DFT-r2SCAN gives a neutral Al vacancy (next to 6 Al and 6 Cu) in rhombohedral NiCu2Al2 in R3m (35-atom supercell) an average displacement of first-nearest-neighbor atoms away from the defect site of -0.016 Å and a maximum host-atom displacement Δr_max of 0.057 Å. r2SCAN+SOC gives tetragonal RuRhPt2Al4 (110) in P4mm (10.9 Å thick) a D(E) averaged from about 0.2 eV below to about 0.2 eV above EF of 0.313 states/eV per atom. PET-OMat-S (machine-learned potential) predicts that a neutral K vacancy (9-fold site) in orthorhombic KAs in P212121 (potassium-rich, 32 atoms/cell) has a formation energy of 1.0 eV. r2SCAN+SOC gives trigonal BaSrPd2P2 in P-3m1 a formation energy of -1.1 eV per atom.